At the WC level, vanadium dioxide(R) shows an electronic DOS in a window of about ±0.2 eV centered on the Fermi energy of 0.509 states/eV per atom, a spin polarization P close to the Fermi level of 82.58 % and a maximum atom-resolved spin moment of 0.882 Bohr magnetons. According to HSE06@PBE, trigonal W₂TeO₉ in P3̄m1 has a calculated lowest direct bandgap of 3.690 eV.